{"formula": "AlV₂C", "sg": "P6₃/mmc", "case": "slip by 1/3[21̄1̄0] on the (011̄0) plane, slip between atomic layers separated by 0.83 Å", "xc": "r2SCAN", "modulus of the Burgers vector for this slip [Å]": 2.886}
{"formula": "Br-loss channel forming LaO⁻ in DEA to gaseous LaOBr", "xc": "B2GP-PLYP-D3(BJ)//ωB97X-D3(BJ)", "remark": "not checked against measurements", "Eth (thermochemical, 0 K) [eV]": 3.42}
{"formula": "(Gd, Ta) co-doped monoclinic HfO₂ (P21/c) with 3.12% Gd and 3.12% Ta on the cation sites", "case": "zero stress, one Hf₃₀GdTaO₆₄ special quasirandom structure (SQS)", "xc": "HSE06", "remark": "not checked against measurements", "pseudocubic short-axis length [Å]": 5.136, "second-longest pseudocubic lattice parameter [Å]": 5.181, "longest pseudocubic lattice constant [Å]": 5.310}
{"formula": "CeO₂", "sg": "Fm3̄m", "case": "cubic fluorite phase, [110] tensile loading, zero lateral and shear stresses", "xc": "r2SCAN", "remark": "this method missed its lab check; in r2SCAN an instability sets in before the peak", "ideal tensile strength σ_ideal at the first Cauchy stress maximum [GPa]": 19.0, "theoretical strength as a fraction of the modulus of elasticity E": 0.110}